DFT results

bare tungsten(110), reaction [C4H9O3P]H* + MoO2Cl2 → [C4H9O3P]MoOCl2(OH)* at a full inhibitor layer of butylphosphonic acid (bound by BuPO3H2 → PC4H10O3* + ½ H2; 5.4 per nm²), less one molecule per cell,, 1.48 nm² cell, gas at 10 Pa / transition-state theory on rev-vdW-DF2//r2SCAN+rVV10 (remark: not checked against measurements; from a constrained structure, not a true saddle; its electronic state is in doubt; other bonds change too; the adsorbed precursor is ionized, so this holds only at about one per cell; the reference layer relaxed to a lower form; the top may be a constrained point on the way into the layer; with estimated vibrations) / lg(r_net / s⁻¹) per site, competing pathways excluded, T = 250 °C 3.9 / lg(r_net / s⁻¹) per site, competing pathways excluded, T = 400 °C 0.5 / lg(r_net / s⁻¹) per site, competing pathways excluded, T = 550 °C -2.1
a-SiO₂ slab with 4.1 surface OH per nm², reaction Mo(CO)6 → Mo(CO)5* + CO at a full inhibitor layer of butyl(dimethylamino)dimethylsilane (bound by SiMe2(nBu)(NMe2) + H* → SiC6H15* + C2H7N; 2.1 per nm²), less one molecule per cell,, 1.45 nm² cell, gas at 10 Pa / transition-state theory on r2SCAN+rVV10 (remark: not checked against measurements; one patch of a glass that a learned potential made; the slab has a lower form; with estimated vibrations) / lg(r_net / s⁻¹) per site, competing pathways excluded, T = 150 °C -10.3 / lg(r_net / s⁻¹) per site, competing pathways excluded, T = 250 °C -8.4 / lg(r_net / s⁻¹) per site, competing pathways excluded, T = 350 °C -7.0
a-HfO₂ slab with 6.7 surface OH per nm², reaction [C5H7O2]* + Hf(OtBu)4 → OtBu* + [C5H7O2]Hf(OtBu)3* (Hf(OtBu)4 = tetrakis(tert-butoxo)hafnium) at a full inhibitor layer of acetylacetone (enol) (bound by Hacac + OH* → C5H7O2* + H2O; 3.3 per nm²), less one molecule per cell,, 1.19 nm² cell, gas at 10 Pa / transition-state theory on optB88-vdW//r2SCAN+rVV10 (remark: not checked against measurements; an unconfirmed saddle; crowded by its periodic images; one patch of a glass that a learned potential made; the product can fall back, so it assumes a further step that takes 1 s; with estimated vibrations) / lg(r_net / s⁻¹) per site, competing pathways excluded, T = 150 °C -18.2 / lg(r_net / s⁻¹) per site, competing pathways excluded, T = 250 °C -18.8 / lg(r_net / s⁻¹) per site, competing pathways excluded, T = 350 °C -19.2
a-Al₂O₃ slab with 7.2 surface OH per nm², reaction [CHO2]* + Mo(CO)6 → [CHO2]Mo(CO)5* + CO at a full inhibitor layer of HCOOH (bound by HCOOH + OH* → CHO2* + H2O; 4.5 per nm²), less one molecule per cell,, 1.11 nm² cell, gas at 10 Pa / transition-state theory on r2SCAN+rVV10 (remark: not checked against measurements; an unconfirmed saddle; one patch of a glass that a learned potential made; the slab has a lower form; with estimated vibrations) / lg(r_net / s⁻¹) per site, competing pathways excluded, T = 150 °C -8.7 / lg(r_net / s⁻¹) per site, competing pathways excluded, T = 250 °C -7.1 / lg(r_net / s⁻¹) per site, competing pathways excluded, T = 350 °C -6.0